When Ba₃OTe (space group Pm-3m, No. 221) is calculated with r2SCAN+rVV10, the magnetization M is 0.00 μB/atom.